| compound | symmetry | case | expt. | method | remark | result |
|---|---|---|---|---|---|---|
| CoNi4O8 | R-3m, rhombohedral | - | - | r2SCAN+U | - | bulk elastic modulus 127 GPa |
| ordered MoTe1.5Se0.5 | P63/mmc, hexagonal | - | - | r2SCAN+rVV10 | - | density 7.38 g/cc; formation energy with respect to competing phases 9 meV/atom; cohesive energy (E_coh) 4.11 eV per atom |
| Al2HgSiAs4 | Pmn21, orthorhombic | (010) face | - | r2SCAN | - | surface energy γ 0.55 J m-2 |
| Sn4Pa | I4/m, tetragonal | (231) face | - | r2SCAN | - | surface energy γ 0.74 J m-2 |
| BiPb3Te2 | P-3m1, trigonal | - | - | r2SCAN+rVV10 | - | second-largest principal plasma energy ħω_p as a fraction of the largest 1; solar absorption efficiency of a flat surface 33 %; −ε1/ε2 at 350 nm 1.86; spectral reflectance at 350 nm 76 %; polarised reflectance contrast ΔR at 350 nm 5 points |
| CuAgBaSiTe4 | I-4, tetragonal | temperature: 600, bands: hse06, carriers: holes, doping: 19 | - | r2SCAN's bands fitted to HSE06's (with spin-orbit coupling) | - | bandgap of the input band structure (HSE06 with SOC) 1.09 eV |
| In5SbTe4 | I4/mmm, tetragonal | - | - | r2SCAN+rVV10 | - | plasma energy along the a direction 6.46 eV; ħω_p,b 6.46 eV; ωp (E ∥ c) 4.12 eV; maximum directional plasma frequency ωp,max 6.46 eV |
| Cu2Pb2Tl2GeSiO8 | P21, monoclinic | - | - | r2SCAN+U | - | total magnetic moment per atom 0.00 Bohr magnetons per atom |
| CaPo | P63/mmc, hexagonal | (20-23) face | - | r2SCAN | - | surface energy γ 0.51 J m-2 |
| Bi8SiF6 | I4mm, tetragonal | (001) face | - | r2SCAN | perhaps lowered by a distortion | surface energy γ 0.15 J m-2 |
| BiLa6Ca3P2S6 | R-3, rhombohedral | - | - | Meep, on r2SCAN | - | photomask dense-line image contrast 97.7 %; two-pitch best-focus delta of the mask 5.5 nm |
| Al2Cu8Si | C2/m, monoclinic | - | - | r2SCAN | - | modulus of elasticity in shear 51 GPa; modulus of elasticity in tension 137 GPa |
| VTiBiO6 | P21212, orthorhombic | - | - | r2SCAN | - | cell volume per atom 12.1 Å³ per atom |
| ordered In0.25Ga0.75S | P63/mmc, hexagonal | - | - | r2SCAN+rVV10 | - | E_f -0.73 eV per atom |
| VSnMgO3F3 | P21, monoclinic | - | - | HSE06 | - | calculated energy band gap 2.89 eV |
| ReB2-type WB2 | P63/mmc | - | - | optB86b-vdW | - | total magnetic moment per atom 0.00 Bohr magnetons per atom |
| Zr2CeGeO8 | I-42m, tetragonal | - | - | DD-r2SCANH with spin-orbit coupling | - | difference between the lowest direct and fundamental band gaps (E_dir − Eg) in DD-r2SCANH 0.00 eV |
| Sr3SnSe2S2 | Cm | - | - | r2SCAN+rVV10 | - | density 4.39 g/cc; cohesive energy (E_coh) 4.55 eV per atom |
| SnGeTe2 | Pmc21 | - | - | HSE06 | - | calculated direct band gap 0.97 eV |
| TaBO4 | I41/amd, tetragonal | temperature: 300 | - | HSE06 | - | BTE-predicted c-direction phonon thermal conductivity κph at 300 K in HSE06 55.80 W/m-K |
| MoTa2C3 | P63/mmc, hexagonal | - | - | r2SCAN | - | density 12.64 g/cc; formation energy with respect to competing phases 68 meV/atom; cohesive energy (E_coh) 7.84 eV per atom; Fermi-level density of states 0.27 per eV per atom |
| TiBa3O5 | Amm2, orthorhombic | - | - | r2SCAN | - | largest squared coupling factor of the longitudinal thickness mode 17.0 %; highest longitudinal piezoelectric charge constant 49.6 pC/N; e33,max 4.39 C/m2; maximum e31,f 3.32 C/m2; maximum longitudinal piezoelectric voltage coefficient 51.9 mV m/N; (e31,f²/ε)_max 11.5 GPa |
| Ti3B4N | R-3m, rhombohedral | - | - | r2SCAN, quasi-harmonic to first order | - | average linear CTE at 300 K (r2SCAN) 6.0 ppm/°C; mean linear CTE (300–1000 K, r2SCAN) 7.9 ppm/°C; r2SCAN Grüneisen parameter γ at 300 K 1.53; r2SCAN thermal pressure coefficient at 300 K 4.58 MPa/K; linear thermal expansion coefficient along the a axis at 300 K (r2SCAN) 5.4 ppm/°C; r2SCAN lattice thermal expansion coefficient (1/b)(db/dT) at 300 K 5.4 ppm/°C |
| hexagonal diamond Si | P63/mmc, hexagonal | (21-30) face | Si (Fd-3m): surface energy 1.24 J/m² (single crystal, solid-vapour) | r2SCAN | - | surface energy γ 1.40 J m-2 |